Computed values

r²SCAN+U run on MgTi2O5 in C2/c, monoclinic finished: lattice thermal conductivity along the a axis at 600 K from the Boltzmann transport equation with r2SCAN+U = 4.12 W m-1 K-1, lattice thermal conductivity along the b axis at 600 K (BTE, r2SCAN+U) = 3.91 W m-1 K-1, lattice thermal conductivity along the c axis at 600 K (BTE, r2SCAN+U) = 4.69 W m-1 K-1, phonon thermal conductivity κ_ph in the direction where it is highest, from the Boltzmann equation with r2SCAN+U at 600 K = 4.69 W m-1 K-1, MFP above which phonons contribute half of κ_L at 600 K from the Boltzmann transport equation with r²SCAN+U = 13.5 nm, κ_l,avg (600 K, isotopically pure, BTE, r²SCAN+U) = 4.22 W m-1 K-1